According to v2-sregTM, a neutral Au vacancy (site 1 of 4) in Au4Ga3Sn3 (P3m1) (40-atom cell) has an electronic DOS in a window of about ±0.4 eV centered on the Fermi energy of 0.366 states/eV per atom.

At the r²SCAN level, a (110)-cut slab of ScAg8Zn2 (≈8-Å-thick layer with the outermost Ag substituted by Au, indices in the ordered crystal's lattice basis) shows a vacuum work function of 4.51 eV.

At the HSEsol level, a (001)-cut slab of PtCu2 (thickness ~11 Å, Ni replacing the outermost Cu atoms) shows a net magnetic moment μ of 0.19 Bohr magnetons per atom.

At the PET-OMat-S (machine-learned potential) level, Ag2Cu4Al (R3m, #160) shows a B_0 of 113 GPa.

At the optPBE-vdW level, a neutral I-on-Cu antisite (ICu) in a sheet of CuI (36-atom simulation cell) (remark: doubtful: the moment doesn't fit the electron count, so bands are partly filled on this k-mesh) shows a total spin magnetic moment of the cell of 0.980 Bohr magnetons and a max. atomic spin moment m_s of 0.374 Bohr magnetons.

At the TM level, the (010) surface of U2CrN3 (Immm) (7.4 Å film) (remark: doubtful) shows an electronic DOS in a window of about ±0.2 eV centered on the Fermi energy of 0.929 states/eV per atom, a spin polarisation in the vicinity of the Fermi level of 75.46 % and a max. atomic spin moment m_s of 2.820 Bohr magnetons.

According to HSEsol, the (100) surface of Ag5F4Br (I4/m) (7.8 Å film) (remark: doubtful: the cells may differ in a second way, such as a distortion that only some of them made, so their differences needn't come from the stated change) has an electron affinity of 4.37 eV.

According to r²SCAN, the (100) surface plane of CsRb4F5 (C2/m, #12) (11.6-Å-thick slab) has an E_vac − E_VBM of 5.46 eV.

According to LDA, Li-site Au (AuLi) in LiIrSn4 (Fmmm, #69) (1/4 substitution) has an electronic DOS in a window of about ±0.4 eV centered on the Fermi energy of 0.278 states/eV per atom.

According to PBEsol, Cs4MgP2 (R-3m, #166) has a Hill shear modulus of 5.53 GPa, an E_VRH of 14.54 GPa, a C11 of 22.34 GPa, a C12 of 8.90 GPa, a C13 of 6.43 GPa and a C33 of 30.27 GPa.

At the r²SCAN level, a neutral Ir vacancy (VIr) in ZrTa2Ir2Ga2 (R-3m, #166) (28-atom simulation cell) shows an electronic DOS in a window of about ±0.4 eV centered on the Fermi energy of 0.499 states/eV per atom.

According to r²SCAN, InAu2SnBi (C2/m) has an electronic DOS in a window of about ±0.2 eV centered on the Fermi energy of 0.395 states/eV per atom.

At the r²SCAN level, filled beta-Mn-type Mo3Pd2N shows a ΔH_f of -0.24 eV atom⁻¹.

At the TASK level, 6H-perovskite Ba3CaRu2O9 (remark: not the ground state) shows a max. atomic spin moment m_s of 1.365 Bohr magnetons.

According to PBEsol, a neutral Ca-on-La antisite (CaLa) (site 1 of 2) in CaLa3Te4 (Cmmm, #65) (32-atom supercell, referenced to the pure elements) has a formation enthalpy of -0.08 eV.

According to PBEsol, TiW2NbO8 (Cmm2, #35) has a Debye temperature (elastic) of 550.2 K.

At the HSE06 level, the (001) surface of K2Ag2GeS4 (Fddd) (15.5 Å film) shows a surface energy γ of 0.18 J/m^2.

At the r²SCAN level, Ge-site Si (SiGe) (5-fold site) in CaPdPtGe2 (Cmme, #67) (1/12 substitution) shows an electronic DOS in a window of about ±0.4 eV centered on the Fermi energy of 0.448 states/eV per atom.

According to SevenNet-l3i5 (machine-learned potential), Se-site Sn (SnSe) in GeSe2 (I-42d, #122) (1/32 substitution) has a substitutional energy of 0.47 eV.

At the HSE06 level, KInS2 (Pna2_1, #33) shows a calculated bandgap energy of 3.15 eV.

According to PBEsol, the (001) surface plane of cotunnite PbCl2 (5.0-Å-thick slab) has an E_vac − E_VBM of 7.23 eV.

According to HSE06, TaMn5Al4 (P4/mmm, #123) has a calculated bandgap energy of 0.00 eV.

At the PBEsol level, Si-site Ga (GaSi) in YMn2Si2 (I4/mmm, #139) (with 25% gallium) shows an electronic DOS in a window of about ±0.4 eV centered on the Fermi energy of 0.676 states/eV per atom, a spin polarisation in the vicinity of the Fermi level of -13.57 %, a total spin magnetic moment of the cell of 7.496 Bohr magnetons and a max. atomic spin moment m_s of 1.957 Bohr magnetons.

According to PBEsol, Sr-site K (KSr) in SrZnF5 (C2/c, #15) (1/4 substitution) (remark: doubtful: the average over energy may be far from the value at the Fermi level itself, and can even change the other way) has an electronic DOS in a window of about ±0.4 eV centered on the Fermi energy of 0.998 states/eV per atom.

According to HISS, the (110) surface of BaScAgS2Se (Cmcm) (3.8 Å film) has a calculated smallest direct gap of 2.333 eV.

At the HSE12 level, a nanosheet of Nb2Mo2O11 (R-3m, #166) (1-layer) shows a calculated smallest direct gap of 4.167 eV.

According to r²SCAN, Ba2Sr3CaO6 (C2, #5) (remark: doubtful) has a hole eff. mass (directional harmonic avg.) of 1.766 m_e.

At the B3PW91 level, Si-site Sn (SnSi) (site 5 of 7) in Si11C (Pmm2, #25) (1/44 substitution) (remark: doubtful) shows a calculated largest spacing between adjacent energy levels near the Fermi level of 0.509 eV and a calculated HOMO-LUMO gap of 0.509 eV.

According to r²SCAN, N-site C (CN) (next to 6 Mo) in TiMo3N4 (P6_3/mmc, #194) (with 12.5% carbon) has a lattice parameter along the a axis of 5.725 Å, a unit-cell edge length c of 5.608 Å, an average distance from the dopant site to its 6 nearest neighbors of 2.149 Å and a ΔV/V (per-atom volumes) of 0.704 %.

According to HSE06, a neutral O vacancy (VO) (next to 1 Ta) in Sr2TaO4 (I4/mmm, #139) (35-atom supercell, referenced to the pure elements) (remark: doubtful: it includes the strain energy of another functional's geometry) has a formation enthalpy of 5.48 eV.

According to PET-OMat-S (machine-learned potential), the (110) surface plane of TiFe2Ga (Fm-3m, #225) (6.1-Å-thick slab) has a surface energy γ of 2.18 J/m^2.

At the PBEsol+DMFT level, β-MoB2 shows a highest long-lived on-site d-electron moment in the paramagnetic (PM) phase of 0.060 Bohr magnetons and an instantaneous d-shell moment (maximum over sites) of 1.720 Bohr magnetons.